Simulation summary

1. CdCoC2O6 (R-3), neutral Cd-on-Co antisite, 40-atom cell: optPBE-vdW net spin moment of the cell 9 μB, largest spin moment on one atom 2.597 μB
2. L10 AuCu, substitutional Mo on the Cu site (Mo_Cu), substituted fraction x = 1/16: vdW-DF2 density of states within about 0.4 eV of the Fermi level 0.389 states/eV per atom